1. Al1 O6 Pb2 Ta1 [Fm-3m]: LDA conduction-band effective mass 0.26 m₀